DFT results

Crystal  Space group  Theory  Weight loss as sulfur in the first decomposition step [%]
CuHg2AlS4  I-4  r²SCAN  10.3